Computed values

Boltzmann equation in r2SCAN run on CrIrTeO₆ [P4₂nm, #102], temperature: 300 finished: mean fractional phonon linewidth at T = 300 K from r²SCAN Boltzmann transport calculations = 0.87 %, Wigner coherence term as a fraction of the total lattice thermal conductivity at 300 K (r2SCAN, Boltzmann transport) = 1.68 %
Boltzmann equation in r2SCAN+rVV10 run on Hf(TeO3)2 [R-3] finished: mean fractional phonon linewidth at T = 300 K from r²SCAN Boltzmann transport calculations = 21.90 %
Boltzmann equation in r2SCAN+rVV10 run on Cd₄SbPI₂ [Pc, #7], temperature: 300 finished: mean fractional phonon linewidth at T = 300 K from r²SCAN Boltzmann transport calculations = 8.50 %
Boltzmann equation in r2SCAN run on vacancy-ordered double perovskite Cs2SnCl6 [Fm-3m], temperature: 300 finished: mean fractional phonon linewidth at T = 300 K from r²SCAN Boltzmann transport calculations = 8.12 %
Boltzmann equation in r2SCAN run on scheelite-type rubidium pertechnetate, temperature: 300 finished: mean fractional phonon linewidth at T = 300 K from r²SCAN Boltzmann transport calculations = 14.04 %
Boltzmann equation in r2SCAN run on Gd2Sn2O7 [Fd-3m], temperature: 300 finished: mean fractional phonon linewidth at T = 300 K from r²SCAN Boltzmann transport calculations = 3.16 %, Wigner coherence term as a fraction of the total lattice thermal conductivity at 300 K (r2SCAN, Boltzmann transport) = 10.42 %
Boltzmann equation in r2SCAN run on Y₈Pt₈O₂₇ [Cm, #8] finished: mean fractional phonon linewidth at T = 300 K from r²SCAN Boltzmann transport calculations = 1.38 %
Boltzmann equation in r2SCAN+rVV10 run on K₃NaMg₂Si₂O₈ [Pca2₁, #29], temperature: 300 finished: mean fractional phonon linewidth at T = 300 K from r²SCAN Boltzmann transport calculations = 7.30 %, Wigner coherence term as a fraction of the total lattice thermal conductivity at 300 K (r2SCAN, Boltzmann transport) = 77.00 %
Boltzmann equation in r2SCAN+rVV10 run on tungstenite (tungsten disulfide) [P6₃/mmc, #194], temperature: 300 finished: mean fractional phonon linewidth at T = 300 K from r²SCAN Boltzmann transport calculations = 0.13 %, Wigner coherence term as a fraction of the total lattice thermal conductivity at 300 K (r2SCAN, Boltzmann transport) = 0.02 %
Boltzmann equation in r2SCAN run on Nb₂VMoSe₆ [P6₃22, #182], temperature: 300 finished: mean fractional phonon linewidth at T = 300 K from r²SCAN Boltzmann transport calculations = 0.50 %, Wigner coherence term as a fraction of the total lattice thermal conductivity at 300 K (r2SCAN, Boltzmann transport) = 1.93 %
Boltzmann equation in r2SCAN run on AgScS2 [R-3m], temperature: 300 finished: mean fractional phonon linewidth at T = 300 K from r²SCAN Boltzmann transport calculations = 29.57 %
Boltzmann equation in r2SCAN run on Ni4Ta2O9 [P-3c1], temperature: 300 finished: mean fractional phonon linewidth at T = 300 K from r²SCAN Boltzmann transport calculations = 2.12 %, Wigner coherence term as a fraction of the total lattice thermal conductivity at 300 K (r2SCAN, Boltzmann transport) = 5.36 %
Boltzmann equation in r2SCAN run on Gd2MgSiO6 [P21/c], temperature: 300 finished: mean fractional phonon linewidth at T = 300 K from r²SCAN Boltzmann transport calculations = 1.94 %, Wigner coherence term as a fraction of the total lattice thermal conductivity at 300 K (r2SCAN, Boltzmann transport) = 6.34 %
Boltzmann equation in r2SCAN run on CsTa3O8 [R-3m], temperature: 300 finished: mean fractional phonon linewidth at T = 300 K from r²SCAN Boltzmann transport calculations = 21.71 %
Boltzmann equation in r2SCAN+rVV10 run on CdTe3 [Cc], temperature: 300 finished: mean fractional phonon linewidth at T = 300 K from r²SCAN Boltzmann transport calculations = 8.66 %
Boltzmann equation in r2SCAN run on 2H-CuScO2 [P63/mmc], temperature: 300 finished: mean fractional phonon linewidth at T = 300 K from r²SCAN Boltzmann transport calculations = 1.33 %, Wigner coherence term as a fraction of the total lattice thermal conductivity at 300 K (r2SCAN, Boltzmann transport) = 0.89 %